Simulation summary

wurtzite Al0.67Sc0.33N with B on 16.7% of the cation sites, (0001) film at -2% biaxial strain, one quasi-random Al24Sc16B8N48 cell; r2SCAN+rVV10; density 3.446 g/cm³; effective polar phonon frequency (perpendicular to c) 596 cm-1; effective polar phonon frequency (along c) 452 cm-1
the gas-phase ion-pair formation e⁻ + Mo(C6H6)(CO)2 → Mo(CO)2⁻ + C6H6⁺ + e⁻; ωB97M-V//ωB97X-D3(BJ) (remark: not checked against measurements); thermochemical threshold energy at 0 K 10.95 eV
β-Si3N4(0001) with 6.0 NH2/nm² and 6.0 NH/nm², band of the scissor of NH2 bonded to two Si (one mode per cell) at the reacting site after the step N-MoCl4* + NH3 → N-MoCl3(NH2)* + HCl (earlier: MoCl5 binds at N-H and loses Cl as HCl; one surface proton had also moved), A_cell = 1.5 nm²; rev-vdW-DF2 (remark: such values missed their lab check in r2SCAN+rVV10; the product may have lower forms); harmonic wavenumber 1551 cm-1
gas-phase reaction MoO(NH2)4 → MoO(NH2)3 + NH2; a collision-limit estimate on CCSD(T)//PBE0-D3(BJ) (remark: not checked against measurements); log10 of an upper bound on the high-pressure rate constant in s⁻¹ (200 °C) -4.5; log10 of an upper bound on the high-pressure rate constant in s⁻¹ (300 °C) -0.3; log10 of an upper bound on the high-pressure rate constant in s⁻¹ (400 °C) 2.6
(110) titanium trialuminide surface in I4/mmm, no. 139, D022 structure, 16.2 Å slab, relaxed in the 1×1 cell, cut between atomic planes 1.35 Å apart, with Al outermost on one side and Ti and Al on the other, on the side cut with Ti and Al outermost, for the Ti atom 1.32 Å below the outermost atom; DFT (r2SCAN) (remark: may depend on the slab's thickness; r2SCAN probably overstates the clean faces' magnetism); outward displacement from the bulk site -1.56 Å; lateral displacement from the bulk site 1.80 Å; Bader charge 0.92 e; shortest Ti-Al distance 2.729 Å
Hf0.5Zr0.5O2 (polar orthorhombic, Pca2_1) with Al on 6.25% of cation sites and O-site vacancies of which 1.56% of O sites are compensating and 3.12% uncompensated, zero stress, single Hf15Zr15Al2O61 SQS, single domain, axis 1 ∥ long axis, axis 3 ∥ P (fluorite reference); DFT (r2SCAN) (remark: not checked against measurements; uncertain, as one strain is very soft); piezoelectric constant d33 -3.2 pm/V; piezoelectric constant d31 -6.8 pm/V; piezoelectric constant d32 -0.3 pm/V; piezoelectric constant d15 -9.0 pm/V; piezoelectric constant d24 12.8 pm/V
gaseous CuHCl⁺, singlet, rearranged, cation of: chlorohydridocopper; ωB97X-D3(BJ); zero-point energy 0.231 eV
gas-phase reaction GaMe2(acac) → GaMe2 + acac, acac: acetylacetonato; ωB97M-V//PBE0-D3(BJ) (remark: not checked against measurements); bond dissociation enthalpy at 298 K 453.1 kJ/mol; Gibbs energy of reaction at 298 K and 1 bar 390 kJ/mol; Gibbs energy of reaction at 500 K and 1 bar 347 kJ/mol; Gibbs energy of reaction at 700 K and 1 bar 304 kJ/mol
(110) elemental silicon surface in Fd-3m, no. 227, Si site 0.43 Å under the highest atom of one surface, stepped slab, 19.2 Å thick, 7.69 × 10.88 Å² cell; DFT (r2SCAN); Bader charge -0.25 e; shortest Si-Si distance 2.293 Å
h-boron nitride in P63/mmc, no. 194, Co incorporated on the B sublattice (CoB); DD-RSH-CAM (remark: this method missed its lab check on levels); emission width at 300 K (electron capture at charge 0) 0.61 eV
gas-phase reaction Ir(OAc)3⁻ → Ir(OAc)2 + OAc⁻; ωB97M-V//ωB97X-D3(BJ) (remark: not checked against measurements); dissociation energy at 0 K 1.58 eV
Hf_In-H complex near the a-HfO2/a-In2O3 interface, a-In2O3 side of interface 1, d = 3.0 Å; HISS (remark: one site in one model; a metastable level in HSE06; the glass itself may hold the carrier; the same calculation in HSE06 missed its lab check); transition level above valence band of amorphous In2O3 (+3/+2) 0.36 eV
bond scission in adsorbed CCHCHC to give 2 CHC* on Ru(10-11); harmonic transition-state theory on optB88-vdW//rev-vdW-DF2 (remark: the same calculation in rev-vdW-DF2 missed its lab check on barriers); log10 of the forward rate constant in s⁻¹ (200 °C) -1.4; log10 of the forward rate constant in s⁻¹ (300 °C) 1.3; log10 of the forward rate constant in s⁻¹ (400 °C) 3.1; log10 of the backward rate constant in s⁻¹ (300 °C, per site at unit coverages) 2.0
m-zirconium oxide, Mn incorporated on the Zr sublattice (MnZr), lowest-energy structure taken separately for each charge; hybrid DFT (HSE06) (remark: not checked against measurements); transition level above valence band (-1/-2) 2.80 eV; pressure coefficient of the transition level's height above the valence band (-1/-2) 25 meV/GPa; pressure coefficient of the transition level's depth below the conduction band (-1/-2) -29 meV/GPa
polar orthorhombic (Pca21) ZrO2 with Sc on 3.12% of the cation sites and Ta on 3.12% of the cation sites, stress-free, one quasi-random Zr30ScTaO64 cell, uniform polarization reversal with the polar and spacer layers swapping roles; r2SCAN+rVV10 (remark: not checked against measurements); energy of the reversed state relative to the start, with the dopants left in place -0.3 meV per formula unit; spontaneous polarization (half the charge switched along c) 53.6 μC/cm²
monoclinic (P21/c) ZrO2 with Mg on 3.12% of the cation sites and compensating vacancies on 1.56% of the O sites, clamped to the polar phase's (111) plane at +3% biaxial strain, in its own lowest orientation, one quasi-random Zr31MgO63 cell; DFT-LDA (remark: not checked against measurements); mean static permittivity (at fixed strain) 20.6; static permittivity normal to the film (at fixed strain, with its long axis at about 55° to the film's normal, its twofold axis at about 55° to the film's normal and the normal within its obtuse angle) 20.4; mean optical permittivity 5.34; lowest principal static permittivity (at fixed strain) 17.3; middle principal static permittivity (at fixed strain) 21.5; highest principal static permittivity (at fixed strain) 22.9
aqueous conversion of [Sn(HPO4)(OH)4(H2O)]²⁻ (octahedral, singlet, ligand bound by 1 phosphoryl O, protonated at phosphoryl O) to [Sn(HPO4)(OH)4]²⁻ (octahedral, singlet, ligand bound by 2 phosphoryl O, protonated at phosphoryl O), balanced by liquid water; ligand, in any protonation state: phosphate; ωB97M-V/SMD//B3LYP-D4 with no outer waters (remark: not checked against measurements); standard Gibbs energy change at 25 °C 3.4 kJ/mol
wurtzite AlN with Sr on 4.17% of the cation sites and Ge on 4.17% of the cation sites, stress-free, one quasi-random Al44Sr2Ge2N48 cell, single domain; r2SCAN+rVV10 (remark: not checked against measurements); piezoelectric constant e33 1.49 C/m²; piezoelectric constant e31 -0.51 C/m²; piezoelectric constant e15 -0.37 C/m²; piezoelectric constant e31,f of a clamped film -0.96 C/m²
otherwise H-covered diamond(111), reaction H(g) + CH3* → CH2* + H2(g) (abstraction by a radical) at a surface C atom, a neighbouring C bears H, 0.88 nm² cell; transition-state theory on HSE06-D3(BJ)//r2SCAN+rVV10 with a ωB97M-V cluster correction (remark: r2SCAN+rVV10 missed its lab check on barriers); log10 of the rate of crossing the barrier in s⁻¹ (from the gas at 1 Torr, per free site, 700 °C) 2.8; log10 of the rate of crossing the barrier in s⁻¹ (from the gas at 1 Torr, per free site, 900 °C) 3.2; log10 of the rate of crossing the barrier in s⁻¹ (from the gas at 1 Torr, per free site, 1100 °C) 3.5
perovskite-phase SrTiO3 with 2 yttrium substituted for strontium and 1 strontium vacancy for every 4 formula units, most stable configuration found, stress-free, Pm symmetry, pseudocubic setting (a ≤ b ≤ c); PBEsol on r2SCAN+rVV10 geometries (remark: not checked against measurements); mean Born effective charge of Y along a 3.98 e; mean Born effective charge of Y along b 3.97 e; mean Born effective charge of Y along c 3.65 e; mean Born effective charge of Sr along a 2.31 e; mean Born effective charge of Sr along b 2.59 e; mean Born effective charge of Sr along c 2.60 e
pristine Cu(111), reaction C4H10N* + H2 → BuNH2 + H* at a full inhibitor layer of butylamine (bound by BuNH2 → C4H10N* + ½ H2; 6.1 per nm²), slab cell with a surface area of 1.48 nm²; r2SCAN+rVV10 (remark: an unconfirmed saddle; the saddle may be that of another motion); Bader charge of the reacting N atom at the transition state -1.13 e
reaction Ru(acac)3(g) + 1/2 Si2H6(g) → RuSi(s) + 3 CH3CHO(g) + 3 C2H4(g) + 3 CO(g), acac: acetylacetonate; optB88-vdW//rev-vdW-DF2 (remark: this method missed its lab check, putting depositions too far uphill); electronic reaction energy 4.68 eV; reaction free energy with each gas at 1 bar (200 °C) -1.65 eV; reaction free energy with each gas at 1 bar (300 °C) -2.86 eV; reaction free energy with each gas at 1 bar (400 °C) -4.06 eV
Σ59 (7-13)[11-2] symmetric tilt grain boundary in fluorite CoSi2; DFT (PBEsol) (remark: not checked against measurements; may include another fault beside the boundary; a lower structure may exist); work of separation 3.36 J/m²
InGaZnO4 in P2/m, Si on Ga's site next to a vacancy of Ga, Ga and Zn ordered in rows, charge -1, spin 1/2, about C1 symmetry, nucleus: Ga with 5 O at 1.85 to 2.20 Å, 1.89 Å from the atom with the most spin; hybrid DFT (HSE06) (remark: this charge is never the stable one); quadrupole coupling eQVzz/h of ⁶⁹Ga -14.4 MHz; field-gradient asymmetry η 0.15; net spin on the atom (in its Voronoi cell) -0.010 electrons; net s spin on the atom (in its PAW sphere) -0.005 electrons; net p spin on the atom (in its PAW sphere) -0.010 electrons; net d spin on the atom (in its PAW sphere) 0.001 electrons
AlN with dual cation substitution by Zn (8.33%) and Si (8.33%) in the layered-hexagonal (h-BN-type) phase, layers held planar, epitaxially strained to the (0001) plane of the wurtzite phase at 0% biaxial strain, single Al40Zn4Si4N48 SQS; DFT (r2SCAN) (remark: not checked against measurements); energy relative to the wurtzite film 460.1 meV per formula unit
amorphous hydrogenated silicon carbide (a-SiC:H) containing 42 at.% hydrogen (Si40C44H60 model), one HCl molecule, most stable site in a single supercell, center 2.93 Å from the nearest unperturbed host atom, shortest guest–host distance d(H–H) = 1.77 Å, static; r2SCAN+rVV10 (remark: the glass is a bond-switching model; for the intact gas, which may also react with the glass); harmonic wavenumber of the guest with the glass held still (highest mode) 2680 cm-1; harmonic wavenumber of the guest with the glass held still (2nd highest mode) 360 cm-1; harmonic wavenumber of the guest with the glass held still (3rd highest mode) 300 cm-1; harmonic wavenumber of the guest with the glass held still (4th highest mode) 80 cm-1; harmonic wavenumber of the guest with the glass held still (5th highest mode) 60 cm-1; harmonic wavenumber of the guest with the glass held still (6th highest mode) 40 cm-1
ZrO2:Ba (Pca2₁, 6.25% cation-site substitution, 3.12% of O sites vacant for charge balance), (111) film, 0% biaxial strain, one Zr30Ba2O62 SQS; r2SCAN+rVV10; effective coordination number of Ba 6.8; mean bond length of Ba 2.611 Å; effective coordination number of Zr 6.5; mean bond length of Zr 2.139 Å; effective coordination number of O 3.2; mean bond length of O 2.140 Å
hydroxylated α-cristobalite SiO2(101) (single silanols, 4.9 OH/nm²), band of the O-H stretch of weakly hydrogen-bonded OH bonded to Si (one mode per cell) at the reacting site before the step O-H* + InMe3 → O-InMe2* + CH4, A_cell = 1.6 nm²; DFT (PBEsol) (remark: not checked against measurements; rough, from few k-points); infrared intensity (per cell, summed over both in-plane directions) 540 km/mol
clean Si(001)-2x1 with its in-plane lattice constant changed by −3.0%, reaction Te (adatom) + Si (top layer) → Te (top layer) + Si (adatom) (an adatom's exchange into the top layer), lateral cell area of 2.22 nm²; transition-state theory on HSE06-D3(BJ)//r2SCAN+rVV10 (remark: not checked against measurements); log10 of the rate constant of crossing the barrier in s⁻¹ (400 °C) -0.3; log10 of the rate constant of crossing the barrier in s⁻¹ (600 °C) 2.8; log10 of the rate constant of crossing the barrier in s⁻¹ (800 °C) 4.7; log10 of the rate constant of crossing the barrier in s⁻¹ (1000 °C) 6.0
amorphous 2:2:1 indium-gallium-zinc oxide, O atom (bonded to 1 In and 2 Ga at 1.83 to 2.14 Å), non-defective cell, melt-quench realization 7; r2SCAN with semicore states (remark: such values missed their lab check; a learned potential made the glass; the sign means little, as η is near 1); quadrupole coupling C_Q of ¹⁷O -5.07 MHz
gas-phase reaction MoO2Br2 + SiH(OSiH3)3 → MoH(O)(OSi(OSiH3)3)Br2, second reactant: a molecular model of a hydride; surface modeled: silica; ωB97M-V//ωB97X-D3(BJ) (remark: not checked against measurements); reaction enthalpy at 298 K -97.2 kJ/mol; Gibbs energy of reaction at 100 °C and 1 bar -24.6 kJ/mol; Gibbs energy of reaction at 200 °C and 1 bar -4.7 kJ/mol; Gibbs energy of reaction at 300 °C and 1 bar 15.0 kJ/mol; Gibbs energy of reaction at 400 °C and 1 bar 34.6 kJ/mol
hcp Ru(0001) / 4 atomic planes of W2N (fcc metal with ordered N in half of its octahedral holes)(001) / hcp Ru(0001) junction, bottom/middle/top, surface cell ratio 15:5:15, ε_max = 2.4%, in-plane rotation of close-packed rows between adjacent crystals 4° (lower interface), 4° (upper interface); PBEsol + Landauer transport (remark: the same calculation in r2SCAN missed its lab check on sharp joins of pure metals; an idealized interface; a layer is distorted or partly rebuilt; a lower structure may exist); specific resistance 2.45 fΩ m²; mean electron reflection probability 80.5 %; Landauer conductance per area 0.3283 ×10¹⁵ S/m²